First-principles data

skutterudite NdRu4Sb12 by DFT (r2SCAN) -> interband ε2 (3 eV) 24, interband ε2 (5 eV) 12
Sc3RhIn3Ge2 in P-62m by DFT (r2SCAN) -> states at the Fermi level 0.31 per eV per atom